r2SCAN predicts that Rb₂ThBr₂I₄ in C2/m, No. 12 has a relative permittivity ε_r (electronic contribution, averaged over directions) of 3.218 and a mean long-wavelength refractive index of 1.794.